Computed values

Compound	Space group	System	Method	Remark	Result
Ru2CoNiPt4	R-3m	on the lattice of Ru2CoNiAl4	PBEsol	-	density of states N(E) averaged over approximately EF ± 0.2 eV 1.384 states/eV per atom; spin polarisation in the vicinity of the Fermi level -3.91 %; maximum atom-resolved spin moment 1.262 μB
Ni5 Sc1	P6/mmm	-	LDA	-	density of states N(E) averaged over approximately EF ± 0.2 eV 1.005 states/eV per atom; spin polarisation in the vicinity of the Fermi level -32.48 %; maximum atom-resolved spin moment 0.368 μB
Nb1 V1	Cmmm	-	LAK	-	density of states N(E) averaged over approximately EF ± 0.2 eV 1.510 states/eV per atom; ⟨vF⟩ 4.072 10⁵ m/s
LaPd2Sb2	P4/nmm	-0.5% biaxial strain in the (100) plane	r²SCAN	-	density of states N(E) averaged over approximately EF ± 0.2 eV 0.341 states/eV per atom; strain energy 0.347 meV per atom; average in-plane stress (tensile positive) -0.594 GPa
B2 NbRu	Pm-3m	-	revPBE	-	density of states N(E) averaged over approximately EF ± 0.2 eV 1.632 states/eV per atom; ⟨vF⟩ 3.005 10⁵ m/s
Bi2 Mg4 Se1	P4/mmm	-	LDA	-	density of states N(E) averaged over approximately EF ± 0.2 eV 0.372 states/eV per atom
Si3 Sr1 Zn1	I4mm	using the SrAuSi₃ cell parameters	WC	doubtful	density of states N(E) averaged over approximately EF ± 0.2 eV 0.330 states/eV per atom
Hg2STe	R3m	+1.5% uniaxial strain along [11-20], other dimensions held	PBEsol	-	density of states N(E) averaged over approximately EF ± 0.2 eV 0.072 states/eV per atom
Hf1 Si4 Ti2 Zr1	Pm	-	PBE	-	density of states N(E) averaged over approximately EF ± 0.2 eV 0.296 states/eV per atom
C4 Nb3 Zr1	R-3m	+3% (0001) biaxial strain, out-of-plane dimension fixed	PBE	-	density of states N(E) averaged over approximately EF ± 0.2 eV 0.366 states/eV per atom; strain energy 40.52 meV per atom; average in-plane stress (tensile positive) 17.58 GPa
ordered Si₀.₅Sn₀.₅	Pm-3m	-	optB88-vdW	-	density of states N(E) averaged over approximately EF ± 0.2 eV 0.569 states/eV per atom; ⟨vF⟩ 13.43 10⁵ m/s; ΔE relative to I-4m2 137.3 meV per atom
δ-WN	P-6m2	-	LDA	-	density of states N(E) averaged over approximately EF ± 0.2 eV 0.482 states/eV per atom; ⟨vF⟩ 7.380 10⁵ m/s
Fe6GaAs	P-6m2	spins alternating (0001) planes	SCAN	-	density of states N(E) averaged over approximately EF ± 0.2 eV 0.777 states/eV per atom; spin polarisation in the vicinity of the Fermi level -15.38 %; maximum atom-resolved spin moment 2.628 μB
C3 Ge1 Ta4	P-43m	under uniaxial strain of +1.5% in the [001] direction	LDA (VWN)	-	density of states N(E) averaged over approximately EF ± 0.2 eV 0.364 states/eV per atom
α-Ga	-	under uniaxial strain of -1.6% in the [010] direction	PBEsol	-	density of states N(E) averaged over approximately EF ± 0.2 eV 0.222 states/eV per atom; strain energy 1.756 meV per atom; uniaxial stress (+ tensile, − compressive) -1.673 GPa
Nb1 O6 Sr2 Ti1	Fm-3m	-	RPBE+U	-	density of states N(E) averaged over approximately EF ± 0.2 eV 0.210 states/eV per atom